PdSrF6 (R-3) by GGA-PBEsol => theoretical direct gap E_g,dir 2.201 eV